Computed values

## Sr2Ir2Si(100) slab in C2/c, 9.6 Å slab
LDA results
density of states within about 0.2 eV of the Fermi energy: 0.753 states/eV per atom

## V3Mo3Sb2 in R32
r2SCAN results
density of states within about 0.2 eV of the Fermi energy: 0.636 states/eV per atom

## Pt2Pd4In(110) slab in C2/m, 10.7 Å slab
r²SCAN+SOC results
density of states within about 0.2 eV of the Fermi energy: 1.064 states/eV per atom

## Mg3WN3 in Cmcm, (001) surface, 8.9 Å film
HSE06 results
density of states within about 0.2 eV of the Fermi energy: 0.237 states/eV per atom